{"formula": "YAlSn", "sg": "P-6m2, No. 187", "xc": "r²SCAN", "V/N [Å^3/atom]": 23.8}
{"formula": "Rb2LuGaCl6", "sg": "R-3, No. 148", "xc": "optB88-vdW", "remark": "doubtful", "hole effective mass (harmonic mean over directions) [m0]": 0.929}
{"formula": "ordered W1.5Mo0.5Co", "sg": "Fmm2, No. 42", "xc": "HSE", "remark": "doubtful: it includes the strain energy of another functional's geometry", "formation energy from the elements [eV/atom]": 0.32}
{"formula": "YPdAu4", "sg": "R3m, No. 160", "xc": "LDA (VWN)", "remark": "doubtful: the average over energy may be far from the value at the Fermi level itself, and can even change the other way", "average DOS within approximately ±0.2 eV of the Fermi level [states/eV per atom]": 0.482}
{"formula": "Na2HgSiS2Se2", "sg": "Fmm2, No. 42", "xc": "HSE", "calculated minimum vertical band gap [eV]": 2.189}
{"formula": "Mg3Mn3Se4Te2", "sg": "P3m1, No. 156", "case": "+3% (0001) biaxial strain, out-of-plane dimension fixed", "xc": "r²SCAN", "remark": "not the ground state", "largest single-site spin moment (m_max) [μ_B]": 4.578, "energy relative to the unstrained structure [meV/atom]": 16.02, "mean biaxial stress (tension positive) [GPa]": 2.865}
{"formula": "MgHfGa2", "sg": "P4/mmm, No. 123", "xc": "GGA-PBEsol", "V/N [Å^3/atom]": 17.2}
{"formula": "LaRh2PtB", "sg": "P4/mmm, No. 123", "xc": "SCAN", "V/N [Å^3/atom]": 15.7}
{"formula": "LiAt", "sg": "F-43m", "xc": "HISS", "calculated band gap [eV]": 4.39}
{"formula": "wurtzite GaN", "sg": "P63mc", "case": "+2% biaxial strain in the (11-20) plane", "xc": "r²SCAN", "energy relative to the unstrained structure [meV/atom]": 11.37, "mean biaxial stress (tension positive) [GPa]": 7.882}
{"formula": "In5GaSb6", "sg": "P-4m2", "xc": "GGA-PBEsol", "lowest optical phonon frequency at Γ (imaginary shown as negative) [cm-1]": 30.52, "κl,avg (300 K) [W/(m·K)]": 8.569, "κL perpendicular to c at 300 K [W/(m·K)]": 9.267, "orientation-averaged phonon thermal conductivity at 300 K for isotopically pure material [W/(m·K)]": 8.617}
{"formula": "AlPS4", "sg": "I-4, No. 82", "xc": "LDA", "bulk modulus B [GPa]": 31}